Computed values

Crystal, Space group, System, Theory, Remark, Substitutional energy [eV]
LuOs₃B₂, #191, "substitutional Ru impurity at the Os site, 1 out of 18", r²SCAN, -, -0.3
TaNbVN₃, #156, "substitutional S impurity at the N site (next to 3 Ta and 3 V), 1 out of 12", LAK, doubtful: it includes the strain energy of another functional's geometry, 2.2
GeSi₂, #156, "substitutional P impurity at the Si site (next to 4 Si), 1 out of 16", PET-OMat-S (machine-learned potential), -, 0.2
IrCo3Si4, R3, "Au substituting for Ir, 1 in 4", AM05, doubtful: it includes the strain energy of another functional's geometry, 2.6
hexagonal GeSb₄Te₇, -, "substitutional Pb impurity at the Sb site (site 2 of 2), 1 out of 12", GGA-PBEsol, doubtful: it includes the strain energy of another functional's geometry, -0.3
YNbO4, P21, "La substituting for Y, 1 in 4", MACE-MPA-0 (machine-learned potential), -, 0.4
cubic ZrOS, -, "substitutional N impurity at the S site, 1 out of 8", GGA-PBEsol, -, 3.2
GeSb₂Se₂Te₂, #160, "substitutional Sn impurity at the Sb site (site 2 of 2), 1 out of 8", AM05, doubtful: it includes the strain energy of another functional's geometry, -0.5
ordered Sc₀.₆Al₀.₄N, #166, "substitutional Ga impurity at the Al site, 1 out of 8", GGA-PBEsol, -, 2.3
ordered Mg₀.₂₅Cd₀.₅Zn₀.₂₅S, #156, "substitutional Ga impurity at the Zn site, 1 out of 4", MACE-MPA-0 (machine-learned potential), -, 0.6
Al₃As₂Sb, #8, "substitutional Zn impurity at the Al site (next to 3 As and 1 Sb), 1 out of 15", PET-OMAD-S (machine-learned potential), -, 0.7
O1-NiO₂, #164, "substitutional Au impurity at the Ni site, 1-in-9 doping, with -0.5% equibiaxial strain parallel to (0001)", GGA-PBEsol, doubtful: it includes the strain energy of another functional's geometry, 4.1